Simulation summary

Calculations on the reaction O-BCl2* + N2H4 → O-BCl(NHNH2)* + HCl (co-reactant's ligand exchange; following O-H* + BCl3 → O-BCl2* + HCl; the grafted B is bonded to one O of the surface) on α-cristobalite SiO2(101) with 4.9 single silanols per nm² (1.63 nm² cell) with r²SCAN+rVV10 (remark: the saddle covers only part of the step; charges from the smooth valence density) yield a transition-state Bader charge of the reacting boron atom of 2.23 e, a transition-state Bader charge of the reacting chlorine atom of -0.73 e, a transition-state Bader charge of the reacting nitrogen atom of -1.15 e and a transition-state Bader charge of the reacting hydrogen atom of 0.56 e.